First-principles data

formula, symmetry, case, theory, result
trigonal Cs₃As₂Cl₉, P3̄m1, -, r2SCAN, a-axis lattice constant 7.450 Å; unit-cell edge length c 9.035 Å
orthorhombic UFe₂CSi(100) slab, Cmcm, 7.3 Å film, LDA, electronic DOS in a window of about ±0.2 eV centered on the Fermi energy 1.444 states/eV per atom; DOS spin polarization near E_F 30.11 %; maximum local spin moment 1.532 μB